First-principles data

Within rSCAN, a neutral Co vacancy in IrCo3Si4 (R3) (32-atom cell, from the pure elements) (remark: doubtful: it includes the strain energy of another functional's geometry) is found to have a ΔE_f of 0.98 eV.
A neutral vacant carbon site in C1 N3 Ti4 (P-3m1, trigonal) (32-atom cell, from the pure elements) was studied in PW91 (remark: doubtful: it includes the strain energy of another functional's geometry), where its ΔE_f equals 1.90 eV.
Within DFT (PBE), a neutral Al-on-Sc antisite (site 1 of 2) in Sc4AlN5 (C2/m) (30-atom cell, from the pure elements) is found to have a ΔE_f of 1.93 eV.
Within PET-OMat-S (machine-learned potential), a neutral native zirconium interstitial in H7 O1 Zr4 (P-43m, cubic) (24-atom cell, from the pure elements) is found to have a ΔE_f of 6.05 eV.
A neutral rubidium-on-cesium antisite defect in Cs2 I3 Rb1 (I4/mmm, tetragonal) (30-atom cell, from the pure elements) was studied in DFT (PBEsol), where its ΔE_f equals 0.12 eV.
Within DFT (PBE), a neutral hydrogen interstitial defect in Ir1 Ru1 (P4/mmm, tetragonal) (32-atom cell, Ir-rich) (remark: doubtful: it includes the strain energy of another functional's geometry) is found to have a ΔE_f of 0.45 eV.
Within MACE-MPA-0+D3(BJ) (machine-learned potential), a neutral native bromine interstitial in ordered BiBr0.5I2.5 (Cm, monoclinic) (24-atom cell, from the pure elements) is found to have a ΔE_f of 0.21 eV.
Within PET-OMAD-S (machine-learned potential), a neutral native gallium interstitial in ordered In0.5Ga0.5P0.5As0.5 (R3m, rhombohedral) (28-atom cell, from the pure elements) is found to have a ΔE_f of 2.01 eV.
A neutral S vacancy (next to 4 Cd) in MgCd5S3Te3 (Pm) (24-atom cell, from the pure elements) was studied in DFT (r2SCAN) (remark: doubtful: it includes the strain energy of another functional's geometry), where its ΔE_f equals 3.20 eV.
Within DFT (PBE), a neutral lithium interstitial defect in cuprite-type silver oxide (24-atom cell, Ag-rich) (remark: doubtful: it includes the strain energy of another functional's geometry) is found to have a ΔE_f of -1.53 eV.
A neutral native molybdenum interstitial in dimolybdenum nitride (Mo2N) (P6_3/mmc, hexagonal) (24-atom cell, Mo-rich) was studied in DFT (PBE) (remark: doubtful), where its ΔE_f equals 9.05 eV.
Within DFT (PBEsol), a neutral aluminum-on-titanium antisite defect in Ag3 Al3 Ta1 Ti1 (Pmm2, orthorhombic) (32-atom cell, from the pure elements) is found to have a ΔE_f of -0.19 eV.
A neutral vacant cobalt site (site 2 of 2) in Co3 Ni1 Si8 (Pmmm, orthorhombic) (24-atom cell, from the pure elements) was studied in DFT (PBE), where its ΔE_f equals 2.52 eV.
Within DFT (PBE), a neutral vacant selenium site (site 4 of 5) in ordered HfSnS1.5Se2.5 (Pm, monoclinic) (24-atom cell, from the pure elements) (remark: doubtful: it includes the strain energy of another functional's geometry) is found to have a ΔE_f of 1.37 eV.
A neutral vacant carbon site in Nb2SC MAX phase (32-atom cell, from the pure elements) was studied in DFT (PBEsol), where its ΔE_f equals 1.15 eV.
A neutral aluminum-on-phosphorus antisite defect (next to 4 Ga) in ordered Ga0.8Al0.2P (Imm2, orthorhombic) (30-atom cell, from the pure elements) was studied in PET-OMat-S (machine-learned potential), where its ΔE_f equals 2.90 eV.
Within PBE+D3(BJ), a neutral vacant tellurium site (site 3 of 4) in S1 Te1 W1 (P3m1, trigonal) (36-atom cell, from the pure elements) is found to have a ΔE_f of 2.21 eV.
A neutral vacant carbon site (6-fold site) in rhombohedral aluminum carbide (R-3m, rhombohedral) (under +1.5% of biaxial strain in the (0001) plane, 49-atom cell, Al-rich) was studied in DFT (PBEsol), where its ΔE_f equals 2.45 eV.
Within PET-MAD-S 1.6 (machine-learned potential), a neutral vacant aluminum site in Al1 N4 Ti3 (P3m1, trigonal) (32-atom cell, from the pure elements) is found to have a ΔE_f of 3.07 eV.
Within optB88-vdW, a neutral iridium-on-silicon antisite defect (5-fold site) in Ir1 La1 Si3 (I4mm, tetragonal) (25-atom cell, from the pure elements) (remark: doubtful: it includes the strain energy of another functional's geometry) is found to have a ΔE_f of -0.43 eV.
Within SevenNet-l3i5 (machine-learned potential), a neutral O interstitial in ZrTiN2 (R-3m) (28-atom cell, from the pure elements) is found to have a ΔE_f of 0.08 eV.
A neutral vacant zirconium site in ordered Hf0.75Zr0.25N (Cmmm, orthorhombic) (32-atom cell, from the pure elements) was studied in MACE-MPA-0 (machine-learned potential), where its ΔE_f equals 2.09 eV.
A neutral native aluminum interstitial in Al1 As3 B1 In1 (Imm2, orthorhombic) (30-atom cell, from the pure elements) was studied in DFT (r2SCAN) (remark: doubtful: it includes the strain energy of another functional's geometry), where its ΔE_f equals 1.90 eV.
A neutral vacant nitrogen site (site 2 of 2) in wurtzite-derived magnesium germanium nitride (32-atom cell, from the pure elements) was studied in DFT-LDA (remark: doubtful: it includes the strain energy of another functional's geometry), where its ΔE_f equals 3.96 eV.